First-principles data

According to r2SCAN meta-GGA, a substitutional La impurity at the Mo site in tetragonal MoSi2 [I4/mmm, #139] has a net Bader charge of lanthanum of 0.87 e, a magnetic moment on the La atom of 0 μB, a relaxation volume of 23.0 Å3, a minimum La-Si distance of 2.75 Å and a minimum La-Mo distance of 3.16 Å.
At the r²SCAN ΔSCF on r²SCAN+rVV10 geometries level, a C atom (in C3H9Si; bonded to 3 H and Si; one of 3 alike) of reacted SiMe3Cl (split into C3H9Si (on O) and Cl (on Al)) on α-Al2O3(0001) after hydroxylation, with 5.1 OH/nm² in terminal and 5.1 OH/nm² in bridging positions (coverage 0.73 per nm²) (remark: not checked against measurements; other products may be lower) shows a C 1s binding energy shift relative to C bonded to 3 H and one Si in gas-phase SiMe3Cl of 0.31 eV, an initial-state component of the C 1s core-level shift (CLS) with respect to C bonded to 3 H and Si in the free SiMe3Cl molecule of 1.03 eV and a final-state contribution to the C 1s core-level shift vs. C bonded to 3 H and Si in gas-phase SiMe3Cl of -0.72 eV.
According to r²SCAN+rVV10, a free-standing (101) film of 8 cation layers cut from polar orthorhombic (Pca21) Hf0.5Zr0.5O2 (polar axis c, Hf and Zr in alternate planes, with 1 × (O added as a peroxide) on each face per 37 Å² cell) (remark: not checked against measurements; includes the effect of the field from its faces' net charge; the bare film is only metastable; it may have no barrier to the lower form; only metastable) has an adsorption energy per O atom as peroxide, relative to the bare film and O2 (negative if favorable) of -0.408 eV.
At the PBEsol on HSE06 geometries level, a substitutional N impurity at the O site adjacent to a substitutional Ba impurity at the Hf site in baddeleyite-type HfO2 (charge +2, spin 1/2, on the O site with 3 Hf at a mean 2.08 Å, about C1 symmetry, nucleus: Hf with 6 O at 2.00 to 2.22 Å, 3.26 Å from the atom with the most spin) shows a local spin population from Voronoi analysis of 0.008 electrons.
According to HSE06 on r²SCAN geometries, interstitial oxygen at an a-type threading edge dislocation (TED) in hexagonal GaN [P6_3mc, #186] (Burgers vector 1/3⟨11-20⟩, line along [0001], glide plane (1-100), core structure: 8 ring, one defect per 10.4 Å of line) (remark: the same calculation in r2SCAN missed its lab check in Si; the clean core has a lower form, which was corrected for; the core shifts or is rebuilt, so it depends on the defects' spacing) has a binding energy to the dislocation in charge state 0 (positive = attractive) of 4.87 eV and a binding energy to the dislocation in charge state +2 (positive = attractive) of 3.97 eV.
According to r²SCAN-D4/SMD//B3LYP-D4, the aqueous cleavage of the Si-H bond of Si(SiH3)2(OH)-H (a cluster model of silicon) by water (helped by NH3) (3 further explicit waters, etchant at 1 mol/L, an alternative to the lowest path found, associative path) (remark: this method missed its lab check) has a ΔG‡ at 25 °C (maximum rise in G from the reactants or any prior minimum) of 55.0 kJ/mol.
At the r2SCAN meta-GGA level, an O atom (bonded to 2 In and 1 Zn; 3.08 Å from the defect) at an O vacancy (charge +2; the missing O was bonded to 1 In, 1 Ga and 1 Zn; nearest metals Ga at 2.2 Å, In at 2.5 Å, Zn at 2.6 Å, In at 3.1 Å and Ga at 3.5 Å) in amorphous In-Ga-Zn-O (In:Ga:Zn = 3:2:1) (remark: not checked against measurements; a learned potential made the glass; without the cell's charged background, about 0.2 eV higher per unit of positive charge; with the core hole its sign may differ) shows an initial-state O 1s core-level binding energy shift relative to the O average in the defect-free film of 0.03 eV and a ΔEB(O 1s, initial state) with respect to the same site in the defect-free cell of 0.21 eV.
At the r2SCAN meta-GGA level, β-Ga2O3 (C2/m) with S on 1.11% of the O sites (6.3×10²⁰ cm⁻³) (periodic array of neutral dopants, site beside 3 Ga (1 of them tetrahedral), at the undoped r2SCAN lattice) (remark: not checked against measurements) shows a ⟨Δa/a⟩ expected on full cell relaxation of 0.237 %, a strain along the a lattice vector with the cell unconstrained of 0.050 %, a relaxed-cell strain along b of 0.244 %, a lattice strain normal to a and b if the cell were freed of 0.417 %, a dopant-induced linear strain normalized to dopant density of 3.73 Å3 and a calculated energy gap change attributable purely to doping-induced lattice strain of -0.057 eV.
According to B3LYP-D4/C-PCM, the third transition state in the aqueous cleavage of the Hf-O bond of Hf(OH)3-OZr(OH)3 (a cluster model of doped or mixed HfO2) by H3PO4 (3 further explicit waters, etchant at 1 mol/L, a path on which the metal first binds the new group; at this point: Hf-O breaks) has a distance between the central Hf and the leaving O of 2.741 Å and an imag. freq. (abs. value) of 164 cm^-1.
At the DD-PBE0 on HSE06 geometries level, a vacancy on the P sublattice adjacent to a substitutional Cd impurity at the Ga site in GaP (charge +1, spin 1/2, about Cs symmetry, nucleus: P with 4 Ga at 2.36 to 2.37 Å, 5.8 Å from the atom with the most spin, mean of 2 alike) (remark: this charge is never the stable one; the isotropic part lacks core polarization) shows an isotropic hfcc a(³¹P) of 14.6 MHz and an anisotropic part of the ³¹P hyperfine tensor, (A∥ − a_iso)/2 of 1.70 MHz.
At the HSE06 ΔSCF on r²SCAN+rVV10 geometries level, a surface Y atom (bonded to 5 O, and to O of the adsorbate; 1.4 Å below the adsorbate-free surface's top heavy atom; one of 3 alike) beside reacted HCOOH (split into CHO2 (on Y) and H (on O)) on fluorinated bixbyite Y2O3(111) slab with 3.1 bridge-site F atoms per nm² of surface (coverage 0.52 per nm²) (remark: its lab check passed, but had no case like this; other products may be lower; less sure for a transition metal in a compound) shows a ΔEB(Y 3d5/2) relative to the substrate line of 0.61 eV.
At the transition-state theory on r²SCAN+rVV10 level, the reaction Si-N + HBr → Si-Br + H-N of one molecule with one Si-N bond in a-Si4O5N2 (at one 1.73 Å bond picked as typical, with the attacked Si bonded to 2 O and 2 N, and the leaving N to 3 Si at angles of 123° and 125° to the bond) (remark: not checked against measurements; a learned potential made the glass; rough, as the saddle's unstable mode wasn't resolved; the attacked bond doesn't fully break; no tunnelling or back reaction) shows a lg A at 900 °C (prefactor A in s⁻¹, incl. ZPVE contribution) of 12.3.